Computed values

Q: What does PBE give for a neutral molybdenum monovacancy (site 1 of 2) in C3 Mo1 Si2 (space group P3m1, trigonal) (48-atom cell)?
A: The density of electronic states g(E) within roughly 0.4 eV on either side of the Fermi level is 0.293 states/eV per atom.

Q: What does PBEsol give for Hf3 Mo1 N6 W1 Zr1 (space group R3, rhombohedral)?
A: The density of electronic states g(E) within roughly 0.4 eV on either side of the Fermi level is 0.399 states/eV per atom and the excess enthalpy over a mechanical mixture of R3 Hf$_3$ZrMo$_2$N$_6$ and R3 Hf$_3$ZrW$_2$N$_6$ is -1.400 meV per atom.

Q: What does r2SCAN give for Ag2 Cs1 F6 Rb1 (space group I422, tetragonal)?
A: The density of electronic states g(E) within roughly 0.4 eV on either side of the Fermi level is 0.258 states/eV per atom and the excess enthalpy over a mechanical mixture of I4/mcm CsAgF$_3$ and I4/mcm RbAgF$_3$ is 2.390 meV per atom.

Task: estimate the r2SCAN result for boron substituting for carbon (next to 3 Nb and 3 Ta) in C5 Hf1 Nb2 Ta2 (space group Cm, monoclinic) (1 in 15).
Answer: density of electronic states g(E) within roughly 0.4 eV on either side of the Fermi level 0.284 states/eV per atom

Task: estimate the PBE result for V (space group Im-3m).
Answer: density of electronic states g(E) within roughly 0.4 eV on either side of the Fermi level 1.633 states/eV per atom

Task: estimate the LDA result for Hf1 N4 Nb2 Zr1 (space group Pmm2, orthorhombic).
Answer: density of electronic states g(E) within roughly 0.4 eV on either side of the Fermi level 0.371 states/eV per atom

Task: estimate the PBE result for a neutral cobalt-on-beryllium antisite defect in Be1 Co1 (space group Pm$\bar{3}$m, cubic) (32-atom cell) (remark: doubtful: the average over energy may be far from the value at the Fermi level itself, and can even change the other way).
Answer: density of electronic states g(E) within roughly 0.4 eV on either side of the Fermi level 0.942 states/eV per atom and spin polarisation near the Fermi level -37.91 %

Q: What does LDA give for a neutral tin-on-germanium antisite defect (site 5 of 6) in Ge3 Sn1 (space group P3m1, trigonal) (32-atom cell) (remark: doubtful)?
A: The density of electronic states g(E) within roughly 0.4 eV on either side of the Fermi level is 0.146 states/eV per atom.

Q: What does PBE+D3(BJ) give for neutral interstitial hydrogen in As1 B1 C2 (space group Pmm2, orthorhombic) (under +1% of biaxial strain in the (100) plane, 32-atom cell) (remark: doubtful)?
A: The density of electronic states g(E) within roughly 0.4 eV on either side of the Fermi level is 0.098 states/eV per atom.

Task: estimate the WC result for a neutral N interstitial in Hf2S (space group P63/mmc) (24-atom cell).
Answer: density of electronic states g(E) within roughly 0.4 eV on either side of the Fermi level 0.397 states/eV per atom

Task: estimate the PBEsol result for a neutral silicon-on-tin antisite defect (next to 1 Ge and 3 Si) in Ge1 Si1 Sn1 (space group P3m1, trigonal) (24-atom cell) (remark: doubtful).
Answer: density of electronic states g(E) within roughly 0.4 eV on either side of the Fermi level 0.055 states/eV per atom

Task: estimate the LDA result for B2 Mo1 (space group P6$_3$/mmc, hexagonal).
Answer: density of electronic states g(E) within roughly 0.4 eV on either side of the Fermi level 0.277 states/eV per atom

Q: What does PBEsol give for full-Heusler Co$_2$MnSi?
A: The density of electronic states g(E) within roughly 0.4 eV on either side of the Fermi level is 0.382 states/eV per atom and the largest single-site spin moment (m$_{max}$) is 2.832 Bohr magnetons.
Measurements on it find an ordered moment of 3.57 μB (Heusler, for Mn).

Task: estimate the PBEsol result for fluorine substituting for oxygen in rutile RuO$_2$ (12.5% F).
Answer: density of electronic states g(E) within roughly 0.4 eV on either side of the Fermi level 0.567 states/eV per atom

Task: estimate the r2SCAN result for oxygen substituting for nitrogen in osbornite (TiN) (25% O).
Answer: density of electronic states g(E) within roughly 0.4 eV on either side of the Fermi level 0.477 states/eV per atom

Task: estimate the r2SCAN result for a neutral Zr vacancy in ZrTiN2 (space group P3m1) (36-atom cell).
Answer: density of electronic states g(E) within roughly 0.4 eV on either side of the Fermi level 0.301 states/eV per atom